Calculated properties

When alpha-quartz SiO<sub>2</sub> is calculated with r2SCAN+rVV10, the B<sub>0</sub> is 43 GPa. Measurements on SiO2 (P3221) find a bulk modulus of 38 GPa (α-quartz). We ran r2SCAN+rVV10 on cubic Sc<sub>3</sub>Te<sub>3</sub>Se (I4<sub>1</sub>32, cubic) and found that its net magnetization is 0.00 μ_B/atom. When rhombohedral ordered ZnTe<sub>0.25</sub>S<sub>0.75</sub> (R3m, rhombohedral) is calculated with HSE06 hybrid DFT, the calculated E<sub>g</sub> is 1.14 eV. We ran r2SCAN meta-GGA on monoclinic La<sub>2</sub>S<sub>3</sub> (P2<sub>1</sub>/m, monoclinic) and found that its r2SCAN Boltzmann-transport lattice thermal conductivity κ<sub>l</sub> along the best-conducting direction at 300 K is 2.96 W/(m·K). We ran r2SCAN meta-GGA on tetragonal Tc<sub>2</sub>Al (I4/mmm, tetragonal) and found that its net magnetization is 0.00 μ_B/atom. We ran DFT-LDA on Ag2FeGeSe4 (Pmn21) and found that its reflectance at a wavelength of 58.4 nm from time-dependent density functional theory is 4.2 %, its reflectance at a wavelength of 30.4 nm from time-dependent density functional theory is 0.21 %, its 1/α at 58.4 nm (TDDFT) is 18.9 nm and its 1/α at 30.4 nm (TDDFT) is 38.6 nm. We ran r2SCAN meta-GGA on hexagonal Y<sub>3</sub>Pd<sub>2</sub>Au<sub>3</sub> (P-62m, hexagonal) and found that its mean atomic volume is 21.2 Å3/atom. We ran HSE06 hybrid DFT on tetragonal NiTa<sub>2</sub>O<sub>6</sub> (P4<sub>2</sub>/mnm, tetragonal) and found that its calculated direct band gap is 4.51 eV.